Within r²SCAN with a full core hole, the O atom (of those within 4 Å) whose 1s level changes most at an O vacancy (charge 0) in amorphous indium gallium zinc oxide with an atomic ratio of In:Ga:Zn = 1:3:6 (remark: such values missed their lab check; a learned potential made the glass; some sites may ionize in a larger cell; some sites include a lasting rearrangement of the glass) is found to have a dispersion (1 s.d.) of oxygen K-edge X-ray absorption centroids across 33 sites of 0.22 eV, a centroid of the O K-edge X-ray absorption spectrum from 528 to 548 eV, broadened by 1 eV, aligned to the experimental peak of ZnO and averaged over the 3 O sites coordinated by 1 Ga and 2 Zn of 538.62 eV, a centroid of the O K-edge X-ray absorption spectrum from 528 to 548 eV, broadened by 1 eV, aligned to the experimental peak of ZnO and averaged over the 9 O sites coordinated by 1 Ga and 3 Zn of 538.75 eV, a centre of gravity of the oxygen K-edge absorption spectrum over 528–548 eV, with 1 eV broadening and calibration to the measured peak of ZnO, averaged across the 5 sites with 1 In, 1 Ga and 2 Zn as bonded neighbours of 538.61 eV and a centroid of the O K-edge X-ray absorption spectrum from 528 to 548 eV, broadened by 1 eV, aligned to the experimental peak of ZnO and averaged over the 3 O sites coordinated by 1 In and 3 Zn of 538.47 eV.